Simulation summary

At the r2SCAN+rVV10 level, a Ti atom (in Cl2Ti; bonded to 2 Cl, and to 3 N of the surface) of the adsorbed product of the step N-TiCl3* + H → N-TiCl2* + HCl (earlier: TiCl4 binds at N-H and loses Cl as HCl) on TiN(111), with a full layer of NH in the places of the next N (coverage 1.08 per nm²) (remark: an idealized termination; the product may have lower forms) shows a bond distance R(Ti–Cl) of 2.34 Å, a minimum adsorbate–substrate bond length d(Ti–N) of 1.83 Å, a max. Ti-N bond length (adsorbate-substrate) of 2.10 Å and a vertical distance above the highest heavy atom of the adsorbate-free surface of 1.2 Å.